At the WC level, LiCu3TiTe4 (#215) shows an effective mass of electrons of 1.28 m_0. According to PBEsol, P2Te2SeS (#2) has an effective mass of electrons of 0.33 m_0. According to HSE06+D3(BJ), Lu2S2BrI (#25) has an effective mass of electrons of 0.54 m_0. At the WC level, RbKSeS (P3m1) shows an effective mass of electrons of 0.36 m_0. At the r2SCAN level, MgBi2ZrO6 (#148) shows an effective mass of electrons of 0.50 m_0. At the MS-PBEl level, BaBiSbO6 (P312) shows an effective mass of electrons of 0.53 m_0. At the TASK level, Na2CdSnO4 (#82) shows an effective mass of electrons of 0.45 m_0. At the r2SCAN level, Zn3InAlS6 (#146) shows an effective mass of electrons of 0.26 m_0.